Calculated properties

| compound | space group | system | theory | remark | result |
|---|---|---|---|---|---|
| RP Sr₂HfO₄ | - | (001) thin film, -2% biaxial epitaxial strain, Pbca symmetry, a ≤ b along the ideal Ruddlesden-Popper cell axes | LDA | not checked against measurements | a-axis lattice constant 3.996 Å; b 3.996 Å; cell length c 12.716 Å; cell volume per formula unit 101.51 Å^3; avg. ∠M–X–M (X = anion linking MX₆ octahedra) 156.0 ° |
| Si(100)-(2×1) with two H per dimer, one on each dimer atom | - | reaction HfI4 → HfI3* + I* (opening one of the surface's Si-Si bonds), slab cell with a surface area of 1.18 nm² | r2SCAN+rVV10 | - | r(Hf–Si) for the bond formed, product structure 2.55 Å; r(I–Si) for the bond formed, product structure 2.58 Å |
| gaseous Rh(MeCp)(C2H4)2⁻ | - | doublet, anion of: bis(ethylene)(methylcyclopentadienyl)rhodium | ωB97X-D3(BJ) | the ion is at best metastable | length of the shortest bond between central Rh and ligand C 2.078 Å; maximum centre-to-ligand Rh–C distance 2.650 Å; C2H4-Rh-C2H4 angle 100 degrees; smallest C2H4-Rh-MeCp angle 129 degrees; largest C2H4-Rh-MeCp angle 131 degrees |
| bare Ag(111) | - | ordered monolayer of the carboxylic acid C13H26O2 (R-COOH → RCOO* + ½ H2, R = dodecyl) | optB88-vdW on rev-vdW-DF2 geometries | this kind of calculation missed its lab check | most favourable monolayer density in terms of energy per molecule (of 3.97, 4.63 and 5.56) 5.56 molecules/nm² |
| HfSiO4 | I41/amd | B on Si's site next to a vacancy of O, in its lowest form at each charge | HSE06 | not checked against measurements | (2+/+) defect level above the top of the valence band 0.15 eV; pressure coefficient of the (+2/+1) transition level relative to the valence band maximum -22 meV/GPa; pressure coefficient of the (+2/+1) transition level relative to the conduction band, as depth below the CBM 47 meV/GPa |
| bulk AlF3 | R-3c | etch reaction AlF3(s) + 2 HNMe2(g) → AlF(NMe2)2(g) + 2 HF(g) | ωB97M-V//r2SCAN+rVV10 | only r2SCAN+rVV10 has a lab check's verdict | net reaction energy per atom removed 5.21 eV |
| hydroxylated m-HfO₂(1̄11) with 2.3 terminal and 2.3 bridging OH groups per nm² | - | band of the antisymmetric Hf-O stretch of O bonded to three Hf (mixed with the skeletal bend at Hf bonded to Br and six O; one mode per cell) at the reacting site after the step O-H* + HfBr4 → O-HfBr3* + HBr, A_cell = 1.3 nm² | PBEsol | the product may have lower forms | mean length of the bonds involved in the stretch 2.014 Å |
| Si dangling bond (backed by two Ge and one O) with added H near the interface of HfO2/SiO2 on Si0.75Ge0.25(001) strained to Si | - | 0.4 Å into the Si₀.₇₅Ge₀.₂₅ from interface 4, lower (001) face of Si₀.₇₅Ge₀.₂₅ against SiO₂ | r2SCAN | one site in one model; this method missed its lab check | Si-H bond length, charge state 0 1.487 Å; Si-H stretch harmonic vibrational frequency in the 0 charge state 2184 1/cm; anharmonic Si-H stretch LVM frequency, charge state 0 2113 1/cm; harmonic ω(Si-D) at charge state 0 1571 1/cm; anharmonic Si-deuterium stretching vibrational frequency in the 0 charge state 1534 1/cm |